Calculated properties

Q: What does r2SCAN, for the best-conducting or the mean polarisation give for Au1 F6 Hg2 Nb1 (P-31m)?
A: The ħω_p of the lowest plasmon (most conductive polarisation or polarisation average) is 3.16 eV.

Task: estimate the PBEsol, for the best-conducting or the mean polarisation result for Ca1 Mg1 Zn1 (Pnma) (wavelength: 350, thickness: 10).
Answer: ħω_p of the lowest plasmon (most conductive polarisation or polarisation average) 10.38 eV

Task: estimate the r2SCAN, for the best-conducting or the mean polarisation result for SrCa3Bi4 (Pm-3m).
Answer: ħω_p of the lowest plasmon (most conductive polarisation or polarisation average) 2.18 eV

Task: estimate the r2SCAN, for the best-conducting or the mean polarisation result for Bi1 I2 Na1 Sr1 (P4/nmm).
Answer: ħω_p of the lowest plasmon (most conductive polarisation or polarisation average) 2.23 eV

Q: What does r2SCAN+rVV10, for the best-conducting or the mean polarisation give for Ba1 Ni1 Si1 (Pnma)?
A: The ħω_p of the lowest plasmon (most conductive polarisation or polarisation average) is 10.64 eV.

Q: What does PBE, for the best-conducting or the mean polarisation give for YSn3Sb4 (Pm-3m) (wavelength: 532, thickness: 10)?
A: The ħω_p of the lowest plasmon (most conductive polarisation or polarisation average) is 14.16 eV.

Task: estimate the r2SCAN+rVV10, for the best-conducting or the mean polarisation result for H9 La4 (P4/mmm) (wavelength: 633, thickness: 10).
Answer: ħω_p of the lowest plasmon (most conductive polarisation or polarisation average) 1.15 eV

Q: What does r2SCAN, for the best-conducting or the mean polarisation give for HfNiP (Pnma) (remark: above a zero of ε1 at 0.78 eV that is too damped to count)?
A: The ħω_p of the lowest plasmon (most conductive polarisation or polarisation average) is 20.76 eV.

Task: estimate the PBEsol, for the best-conducting or the mean polarisation result for Ca1 Cu3 Zn2 (P6/mmm) (wavelength: 800, thickness: 10) (remark: above a zero of ε1 at 7.91 eV that is too damped to count).
Answer: ħω_p of the lowest plasmon (most conductive polarisation or polarisation average) 11.37 eV

Q: What does r2SCAN, for the best-conducting or the mean polarisation give for Ca3Mg3PdAl2 (P-62m) (wavelength: 532, thickness: 10)?
A: The ħω_p of the lowest plasmon (most conductive polarisation or polarisation average) is 11.34 eV.

Q: What does r2SCAN+rVV10, for the best-conducting or the mean polarisation give for K1 Te3 (Cmcm)?
A: The ħω_p of the lowest plasmon (most conductive polarisation or polarisation average) is 5.09 eV.

Task: estimate the PBEsol, for the best-conducting or the mean polarisation result for BaCdSbP (P4/nmm) (wavelength: 633, thickness: 10).
Answer: ħω_p of the lowest plasmon (most conductive polarisation or polarisation average) 11.86 eV

Q: What does r2SCAN, for the best-conducting or the mean polarisation give for Mg2ZnIn (Fm-3m)?
A: The ħω_p of the lowest plasmon (most conductive polarisation or polarisation average) is 11.69 eV.

Q: What does PBE, for the best-conducting or the mean polarisation give for CaSn2Bi (P4/mmm) (wavelength: 633, thickness: 10)?
A: The ħω_p of the lowest plasmon (most conductive polarisation or polarisation average) is 12.18 eV.

Q: What does r2SCAN, for the best-conducting or the mean polarisation give for Nb1 Pd1 Zn2 (Fm-3m) (wavelength: 633, thickness: 10)?
A: The ħω_p of the lowest plasmon (most conductive polarisation or polarisation average) is 16.38 eV.

Task: estimate the r2SCAN, for the best-conducting or the mean polarisation result for In1 K2 Pd2 (P4/nmm) (wavelength: 633, thickness: 10).
Answer: ħω_p of the lowest plasmon (most conductive polarisation or polarisation average) 3.99 eV

Q: What does r2SCAN, for the best-conducting or the mean polarisation give for As2 Cs2 Mo1 (R-3) (remark: above a zero of ε1 at 0.62 eV that is too damped to count)?
A: The ħω_p of the lowest plasmon (most conductive polarisation or polarisation average) is 7.86 eV.

Task: estimate the PBEsol, for the best-conducting or the mean polarisation result for Al1 Sc2 Si2 (Immm) (wavelength: 633, thickness: 10).
Answer: ħω_p of the lowest plasmon (most conductive polarisation or polarisation average) 15.69 eV

Q: What does r2SCAN, for the best-conducting or the mean polarisation give for Te7 Y1 (Pm-3m)?
A: The ħω_p of the lowest plasmon (most conductive polarisation or polarisation average) is 17.46 eV.

Task: estimate the r2SCAN, for the best-conducting or the mean polarisation result for Cd2 Li2 Zn1 (R-3m).
Answer: ħω_p of the lowest plasmon (most conductive polarisation or polarisation average) 9.38 eV

Q: What does r2SCAN, for the best-conducting or the mean polarisation give for MgHgPb (I4mm)?
A: The ħω_p of the lowest plasmon (most conductive polarisation or polarisation average) is 10.67 eV.

Task: estimate the r2SCAN, for the best-conducting or the mean polarisation result for Ba1 Sn4 (P6/mmm).
Answer: ħω_p of the lowest plasmon (most conductive polarisation or polarisation average) 11.74 eV

Q: What does r2SCAN+rVV10, for the best-conducting or the mean polarisation give for Cu2PdSn (F-43m)?
A: The ħω_p of the lowest plasmon (most conductive polarisation or polarisation average) is 2.18 eV.

Task: estimate the r2SCAN, for the best-conducting or the mean polarisation result for Cu1 Li1 S4 (P21/c).
Answer: ħω_p of the lowest plasmon (most conductive polarisation or polarisation average) 2.04 eV